Simulation summary

With HSE06, we obtain for a neutral Te vacancy (next to 2 Bi and 1 Sb) in a sheet of BiSbSeTe₂ (20 atoms per supercell) (remark: doubtful) an electron affinity (EA) of 4.29 eV. Calculations on a (11-20) slab of ilmenite-type zinc metagermanate in R-3, #148 (film thickness 7.5 Å) with PET-MAD-S 1.6 (machine-learned potential) yield a surface energy γ of 1.32 J/m². With PBE, we obtain for a (001) slab of C54 titanium disilicide in Fddd, #70 (film thickness 8.6 Å) a work function of 3.68 eV. Experiment gives TiSi2 (Fddd) a work function of 3.95 eV. Calculations on NiRuSi₄ in P4/mmm, #123 with PBE yield a mean atomic volume of 14.3 Å3/atom. With PBEsol, we obtain for the (101) surface of gamma-ZrH in P42/mmc (10.9 Å film) a near-Fermi-level density of states (DOS, window half-width ≈ 0.2 eV) of 0.766 states/eV per atom. Calculations on a (100) slab of GeSi₅ in Imm2, #44 (3.9 Å film with H-terminated surfaces) with PBE yield an ionization energy of 5.10 eV. Calculations on a (100) slab of PtPdGeSi in Pmn2₁, #31 (film thickness 7.2 Å) with PBEsol (remark: doubtful: it includes the strain energy of another functional's geometry) yield a surface energy γ of 1.53 J/m². Calculations on Na4GeO3 in Cc with PBEsol yield a mean atomic volume of 15.3 Å3/atom. Calculations on the (110) surface of bcc Fe in Im-3m (11.9 Å film) with EAM (force field) yield a surface energy γ of 1.65 J/m². Experiment gives Fe (δ, Im-3m) a mean surface energy of 2.22 J/m² (high temperature, printed temperature unit doubtful). Calculations on Al₆As₂PSb₃ in P31m, #157 with PBE+D3(BJ) yield a mean atomic volume of 25.7 Å3/atom. Calculations on Mn₂PtNi in Cmmm, #65 with PBEsol yield a mean atomic volume of 13.3 Å3/atom. Calculations on a neutral Si vacancy in SnSiS4 in P-4m2 (24-atom cell) with r2SCAN+rVV10 (remark: doubtful: the moment doesn't fit the electron count, so bands are partly filled on this k-mesh) yield a net spin magnetic moment per cell of 3.81 Bohr magnetons and a maximum local spin moment of 0.478 Bohr magnetons.